{"compound": "amorphous mixed oxide of indium, gallium and zinc in the atomic proportions 5:1:3", "system": "O atom (bonded to 2 In and 2 Zn; to 3 In and 1 Zn without the defect; 1.59 Å from the defect) at an O vacancy holding one H (charge +1; as H on metal; the missing O was bonded to 3 In and 1 Zn; nearest metals Zn at 1.6 Å, In at 2.1 Å, In at 2.6 Å, Zn at 3.0 Å and In at 3.0 Å)", "method": "r²SCAN", "remark": "such values missed their lab check; a learned potential made the glass", "C_Q (e²qQ/h) of ¹⁷O [MHz]": 4.14, "EFG tensor asymmetry": 0.84}
{"compound": "F at the coincidence interface of Rh(111) with TiN(001)", "system": "substituting on the most compressed Rh site, one solute atom per 1.00 nm², matched at 16:11 surface cells, rotated by 4.3°, TiN strained by 2.4% and -0.8%", "method": "r²SCAN", "remark": "not checked against measurements; an idealized interface, with no sites tried inside the TiN", "impurity segregation energy with respect to the substitutional position in bulk Rh (negative = attractive) [eV]": -0.57}
{"compound": "a 6-atom Ti cluster on bare MgO(100)", "system": "lowest form found, unreacted with the surface", "method": "rev-vdW-DF2", "remark": "the same calculation in r2SCAN+rVV10 missed its lab check", "energy gain per atom on clustering of isolated adatoms (positive if clustering is favourable) [eV]": 1.79, "energy cost of splitting off one atom as an isolated adatom [eV]": 2.09, "E_form per atom (vs. bulk metal) [eV]": 1.81, "E_bind per atom, free-atom reference (positive = stable) [eV]": 3.57, "energy cost of dividing into two surface-bound clusters with 4 and 2 atoms [eV]": 2.77, "energy cost of dividing into two surface-bound clusters with 3 and 3 atoms [eV]": 3.67}
{"compound": "4H-SiC", "space_group": "P63mc", "system": "Cl on C's site next to Si on C's site, 4H polytype, charge +3, C1 symmetry, atom: the defect's Si, with 4 Si as neighbours", "method": "r²SCAN", "maximum eigenvalue of the atom's 3×3 on-site Hessian block (all other atoms frozen) [eV/Å²]": 32.0, "on-site IFC (intermediate axis, other atoms fixed) [eV/Å²]": 29.9, "lowest eigenvalue of the single-atom Hessian (all other atoms frozen) [eV/Å²]": 22.1}
{"compound": "gas-phase dissociation SiMe(OEt)⁻ → Si(OEt)⁻ + CH3", "method": "ωB97M-V//ωB97X-D3(BJ)", "remark": "not checked against measurements; more diffuse functions might bind the anion more; the ion is at best metastable", "D(0 K) [eV]": 2.86}
{"compound": "gas-phase reaction Al(CH2CHCH2)Cl2 → AlHCl2 + CH2CCH2", "method": "transition-state theory on PBE0-D3(BJ) with Lindemann falloff", "remark": "the same calculation in ωB97M-V missed its lab check on main-group rates; a bond opens before this saddle, over an unknown barrier", "log10 of the upper limit to the rate constant in s⁻¹ at 300 °C in 100 Pa of N2": -4.4}
{"compound": "EtCp adlayer on Al/Ir-terminated IrAl(110)", "system": "lateral cell area: 1.02 nm²", "method": "rev-vdW-DF2", "remark": "not checked against measurements; a forced packing, past saturation", "average formation energy per adsorbed species at 4.9 per square nanometre, relative to CH4 and H2 in the gas phase [eV]": 6.95}
{"compound": "SiH2Cl adsorbed on Cu(111)", "method": "rev-vdW-DF2", "nearest surface Cu distance from adsorbate Si [angstrom]": 2.29, "nearest surface Cu distance from adsorbate H [angstrom]": 1.74, "longest Si–H bond in the adsorbed species [angstrom]": 1.60, "Si–Cl bond length in the adsorbate [angstrom]": 2.13}
{"compound": "HZO (HfZrO4)", "space_group": "Pc", "system": "Al_Hf-V_O pair, polar orthorhombic phase, alternating Hf/Zr (001) layers, charge state +1, O site coordinated by 2 Hf (2.04–2.13 Å) and 1 Zr (2.17 Å)", "method": "r²SCAN", "Bader partial charge q on one oxygen atom lying 1.8 Å from the defect center [e]": -1.45, "Bader partial charge q on one oxygen atom lying 2.2 Å from the defect center [e]": -1.41, "Bader partial charge q on one oxygen atom lying 2.3 Å from the defect center [e]": -1.43, "O QTAIM charge (single atom, 2.6 Å from the defect centre, lower-valued of 2 site types there) [e]": -1.44, "net Bader charge of one oxygen atom located 2.6 Å from the center of the defect, for the higher-valued of 2 kinds of site there [e]": -1.29, "Bader partial charge q on one oxygen atom lying 2.8 Å from the defect center [e]": -1.32}
{"compound": "pristine C54 TiSi2(001)", "system": "surface Ti atom (bonded to 6 Si, and to F and N of the adsorbate; 0.1 Å above the adsorbate-free surface's top heavy atom) beside reacted NF3 (split into N (on Si and Ti), F (on Si) and 2 × F (on Ti)), adsorbate coverage of 0.64 per nm²", "method": "r2SCAN on r2SCAN+rVV10 geometries", "remark": "the thin slab distorts; the surface is metastable, as it has a lower form; other products may be lower", "Bader effective charge of titanium in the ground state [e]": 1.57, "Ti Bader charge (core-hole state, incl. hole charge) [e]": 1.17}
{"compound": "two-atom system of uncharged Ti and Hf in free space", "system": "lowest state found, impact parameter b = 0, vs. E_cm", "method": "scalar-relativistic ωB97M-V", "remark": "not checked against measurements; lacks spin-orbit coupling, which matters here", "distance of closest approach at 1 eV [angstrom]": 1.810, "distance of closest approach at 3 eV [angstrom]": 1.693, "distance of closest approach at 10 eV [angstrom]": 1.510, "distance of closest approach at 30 eV [angstrom]": 1.305, "distance of closest approach at 100 eV [angstrom]": 1.055}
{"compound": "beta-gallium(III) oxide", "system": "Si_Ga-O_i pair, charge +1, on the Ga site with 4 O at 1.84 to 1.87 Å and the O site with 3 Ga at 1.84 to 1.94 Å, atom: Si with 4 O at 1.63 to 1.65 Å, part of the defect", "method": "PBEsol ΔSCF on r2SCAN geometries", "remark": "such values missed their lab check; the frozen core may make Si's shifts 10 to 20% too large", "Si 2p XPS chemical shift vs. Si on the Ga site (q = +1) [eV]": 0.10}
{"compound": "two-atom system of uncharged S and Hf in free space", "system": "vs. E_cm, classical scattering on the repulsive part of V(r), lowest state found", "method": "scalar-relativistic r2SCAN", "remark": "not checked against measurements", "transport cross-section σ_tr at E = 100 eV [Å²]": 4.02, "transport cross-section σ_tr at E = 300 eV [Å²]": 2.49, "transport cross-section σ_tr at E = 1000 eV [Å²]": 1.30, "transport cross-section σ_tr at E = 3000 eV [Å²]": 0.672}
{"compound": "pristine TiN(100)", "system": "reaction [C6H6N]* + Ru(C6H6)(chd) → [C6H6N]Ru(C6H6)* + chd (Ru(C6H6)(chd) = (benzene)(1,3-cyclohexadiene)ruthenium) at a full inhibitor layer of aniline (bound by aniline → C6H6N* + ½ H2; 4.5 per nm²), supercell area 1.78 nm², p_gas = 10 Pa", "method": "transition-state theory on rev-vdW-DF2//r2SCAN+rVV10", "remark": "not checked against measurements; from a constrained structure, not a true saddle; with estimated vibrations", "Arrhenius activation energy of the reaction from the adsorbed state at 250 °C [eV]": 5.56, "log10 k_fwd (k_fwd in s⁻¹, adsorbed reactant) at 250 °C": -40.6, "log10 of the reactive sticking coefficient at 250 °C": -54.8}
{"compound": "decomposition of surface-bound RuO2 to surface-bound RuO and oxygen adatom on Ru(10-15)", "method": "harmonic transition-state theory on rev-vdW-DF2", "remark": "this method missed its lab check on barriers", "log10(k_f/s⁻¹) at 200 °C": 9.1, "log10(k_f/s⁻¹) at 300 °C": 9.7, "log10(k_f/s⁻¹) at 400 °C": 10.2, "log10 of the site-normalized backward rate constant in s⁻¹ at unit coverages, 300 °C": 4.9, "log10 γ at 300 °C, γ = reaction probability per gas-surface collision": 0.0}
{"compound": "oxygen-vacancy–nitrogen complex near the interface of an amorphous HfO2 film on amorphous InGaZn4O7", "system": "0.2 Å into the a-HfO2 from interface 1", "method": "r²SCAN", "remark": "one site in one model; the defect moves or rebonds away from this site; a lower structure may be missing; includes a wider rearrangement of the stack; not checked against measurements", "passivation reaction energy referenced to N2 molecules, with the Fermi level at mid-gap of amorphous InGaZn4O7 (negative = exothermic) [eV]": 4.41, "ΔE_pass for NH3 → passivated defect + 3/2 H2, E_F at midgap of a-InGaZn4O7 (negative = exothermic) [eV]": 5.40}
{"compound": "hydroxylated monoclinic HfO2(-111), with 2.3 terminal OH and 2.3 bridging OH per nm²", "system": "C atom (in C6H16HfN2; bonded to 3 H and N; C-N 1.45 Å) of the adsorbed product of the step O-H* + O-Hf(NEtMe)3* → (O)2Hf(NEtMe)2* + HNEtMe (earlier: Hf(NEtMe)4 binds at O-H and loses NEtMe as HNEtMe), coverage 0.76 per nm²", "method": "r2SCAN ΔSCF on r2SCAN+rVV10 geometries", "remark": "not checked against measurements; the product may have lower forms", "change in C 1s binding energy from its value for C bonded to 3 H and one N in tetrakis(ethylmethylamido)hafnium(IV) vapour [eV]": -0.14, "C 1s binding energy shift excluding final-state screening, with respect to C bonded to 3 H and N in gas-phase TEMAHf [eV]": 0.47, "final-state term ΔE_final of the C 1s binding-energy shift from C with 3 H and one N as nearest neighbours in Hf(NEtMe)4 vapour [eV]": -0.61}
{"compound": "clean α-Al2O3(0001) slab", "system": "O atom (in C2H3O2; bonded to C, and to Al of the surface) of reacted acetic acid (split into C2H3O2 (on Al) and H (on O)), adsorbate coverage of 0.73 per nm²", "method": "PBEsol ΔSCF on r2SCAN+rVV10 geometries", "remark": "not checked against measurements; other products may be lower", "ΔBE(O 1s) vs. O bonded to C in AcOH(g) [eV]": -0.63}
{"compound": "reaction Rh(acac)3* → Rh(CH3C(O)CHC(CH2)O)(acac)2* + H* on Rh(111) precovered with 5.7 CO per nm²", "system": "1.57 nm² cell, acac: acetylacetonate", "method": "RPBE//rev-vdW-DF2", "remark": "any barrier to entering the layer is left out", "E_TS relative to the gas-phase reactant [eV]": 3.19}
{"compound": "tantalum metal (Ta)", "space_group": "Im-3m", "system": "suspended (100)-oriented film, 1.82 nm in thickness,, number of atomic layers N = 11", "method": "RPBE on rescaled r2SCAN geometries", "remark": "not checked against measurements", "per-atom excess energy E_exc vs. bulk (0 K) [eV atom⁻¹]": 0.295, "excess energy per unit nominal surface area at 0 K [J m-2]": 2.33}
{"compound": "gas-phase ligand exchange Ni(CH2CHCH2)Cp + Al(CH3)3 → Ni(CH2CHCH2)(CH3) + Al(CH3)2Cp", "method": "ωB97X-D3(BJ)", "S(products) − S(reactants) at 298 K and 1 bar [J/(mol K)]": 25.2, "change in zero-point energy on reaction [kJ mol⁻¹]": -0.9}
{"compound": "gaseous MnOCl", "system": "name: chlorooxomanganese", "method": "binary-encounter-Bethe (BEB) theory on Hartree-Fock orbitals with an ωB97M-V threshold", "remark": "not checked against measurements; its ionization threshold is unsure; Hartree-Fock's electronic state may differ from DFT's; spin-contaminated", "total electron ionization cross section at 100 eV [Å²]": 7.33, "total electron ionization cross section at 200 eV [Å²]": 6.15, "total electron ionization cross section at 500 eV [Å²]": 3.84, "total electron ionization cross section at 1000 eV [Å²]": 2.40}
{"compound": "dissociative electron ionisation of an isolated PbH2 molecule giving neutral PbH, H⁺ and 2 outgoing electrons", "method": "CCSD(T)//ωB97X-D3(BJ)", "remark": "not checked against measurements", "thermochemical onset at 0 K [eV]": 15.76}
{"compound": "otherwise hydrogen-covered silicon (110) surface", "system": "reaction I* + H* → HI(g) (recombinative desorption) at two bonded surface atoms (Ge-I and Ge-H), lateral cell area of 1.25 nm²", "method": "r2SCAN+rVV10", "remark": "this method missed its lab check on barriers", "ΔE‡ [eV]": 2.05, "reverse reaction barrier relative to the adsorbed product state [eV]": 0.03, "effective energy barrier including the desorption step (largest climb from any state to any later state) [eV]": 2.45}
{"compound": "gaseous MoH4⁻", "system": "quartet, anion of: molybdenum tetrahydride", "method": "ωB97X-D3(BJ)", "Hirshfeld partial charge on molybdenum [e]": 0.00, "net charge on each H atom from Hirshfeld population analysis [e]": -0.25, "Hirshfeld atomic spin population of molybdenum": 2.86, "Hirshfeld spin population ρ_spin of each H": 0.04}
{"compound": "D024 TiPd3", "space_group": "P63/mmc", "system": "r2SCAN structure", "method": "PBEsol + Boltzmann transport with a constant mean free path", "remark": "not checked against measurements", "three-axis average of the transverse orbital MR at a field-mean free path product of 100 T nm [%]": 0.86, "three-axis average of the transverse orbital MR at a field-mean free path product of 1000 T nm [%]": 42, "ordinary (orbital) longitudinal magnetoresistance averaged over three axes at a field–mean-free-path product of 100 T nm [%]": 0.18, "ordinary (orbital) longitudinal magnetoresistance averaged over three axes at a field–mean-free-path product of 1000 T nm [%]": 6.4}
{"compound": "BCoMo", "space_group": "Pnma", "system": "r²SCAN meta-GGA geometry, axes labelled c, a, b from longest to shortest", "method": "HSE06", "ballistic-limit conductance per cross-sectional area, current crossing the (001) plane [×10¹⁵ S/m²]": 0.193, "ballistic-limit conductance per cross-sectional area, current crossing the (100) plane [×10¹⁵ S/m²]": 0.204, "ballistic-limit conductance per cross-sectional area, current crossing the (010) plane [×10¹⁵ S/m²]": 0.256, "ballistic-limit conductance per cross-sectional area, current crossing the (110) plane [×10¹⁵ S/m²]": 0.245, "ballistic-limit conductance per cross-sectional area, current crossing the (101) plane [×10¹⁵ S/m²]": 0.200, "ballistic-limit conductance per cross-sectional area, current crossing the (011) plane [×10¹⁵ S/m²]": 0.254}
{"compound": "the asymmetric 40.5° grain boundary (5 -14 3)/(-5 -13 6) (Σ23) in bcc Nb", "method": "r²SCAN", "remark": "not checked against measurements; may depend on the cell's size", "grain boundary formation energy [J m-2]": 1.16}
{"compound": "bare Co(0001)", "system": "reaction Hf(NMe2)4 → Hf(NMe2)3* + NMe2* (Hf(NMe2)4 = tetrakis(dimethylamido)hafnium) at a full inhibitor layer of bis(dimethylamino)dimethylsilane (bound by SiMe2(NMe2)2 → SiC6H17N2* + ½ H2; 0.7 per nm²), 1.47 nm² cell", "method": "rev-vdW-DF2//r2SCAN+rVV10", "remark": "not checked against measurements; an unconfirmed saddle; the inhibitors move aside, over an unknown barrier", "apparent activation energy relative to the separated reactants [eV]": -1.16, "activation barrier from the adsorbed state [eV]": 0.45}
{"compound": "F/NH-terminated amorphous Si3N4 (4.3 F nm⁻², 4.3 NH nm⁻²)", "system": "Mo(CO)6 adsorbed, supercell area 1.16 nm², p_gas = 10 Pa", "method": "transition-state theory on ωB97M-V//r2SCAN+rVV10", "remark": "not checked against measurements; one patch of a glass that a learned potential made; the slab has a lower form", "log10 θ_eq of the intact molecule at 250 °C, neglecting reactions": -7.4}
{"compound": "surface reaction Al(CH3CH(CH2)CH3)(Cp)(ads) → Al(Cp)(ads) + CH3CH(CH2)CH3(ads) on CoAl(110) with Al/Co termination", "method": "RPBE//rev-vdW-DF2", "remark": "the program warned about an electronic state; a much lower path may exist", "energy barrier for the surface reaction from the adsorbed initial state [eV]": 1.24}
{"compound": "gas-phase dissociative ionization e⁻ + ZnH(OMe) → Zn(OMe)⁺ + H + 2 e⁻", "method": "r2SCAN-D4//ωB97X-D3(BJ)", "remark": "not checked against measurements", "thermochemical onset at 0 K [eV]": 11.86}